{"formula": "copper", "sg": "Fm-3m", "case": "interstitial carbon atom paired with a substitutional fluorine atom on the copper site, 108-atom host supercell, defects separated by 2.61 Å, no host atom adjacent to both, 5 copper atoms next to the carbon", "xc": "r²SCAN", "displacement of F off the lattice site [Å]": 0.81}